First-principles data

niobium oxide tribromide (space group P-421m, No. 113), for T = 300 K
functional: r2SCAN+rVV10
frequency at 50% cumulative lattice thermal conductivity: 222 cm⁻¹
frequency at 90% cumulative lattice thermal conductivity: 788 cm⁻¹

CaNiP2O7 (space group P-1, No. 2)
functional: r2SCAN+U
square root of the per-axis mean-square displacement (MSD) of Ca at 0 K: 0.053 angstrom
square root of the per-axis mean-square displacement (MSD) of Ni at 0 K: 0.041 angstrom
square root of the per-axis mean-square displacement (MSD) of P at 0 K: 0.039 angstrom
square root of the per-axis mean-square displacement (MSD) of O at 0 K: 0.057 angstrom